Q: What does HSE06 give for Ti₃Pd₇ (100) [C2/m, No. 12] (6.9 Å film)?
A: The density of states within about 0.2 eV of the Fermi level is 0.538 states/eV per atom.

Q: What does HSE06 give for a neutral In-on-La antisite (18-fold site) in La3Au8In3 [C2/m] (28-atom cell)?
A: The density of states within about 0.4 eV of the Fermi level is 0.398 states/eV per atom.